Computed values

ordered Hf$_{0.8}$Zr$_{0.2}$N (Immm) by r2SCAN → lattice parameter along the a axis 3.199 Å, lattice parameter b 4.527 Å, c-axis length 16.02 Å, mass per unit volume 12.53 g/cc, mean distance to the closest neighbouring atom 2.244 Å, average distance between N and its 6 nearest neighbours 2.264 Å
FeCoPtNi (P4mm), (110) slab, 3.7 Å thick layer by PBE → DOS near E$_{F}$ (about ±0.2 eV) 0.980 states/eV per atom, spin polarisation near the Fermi level -60.34 %, maximum spin magnetic moment on a single atom 3.074 μB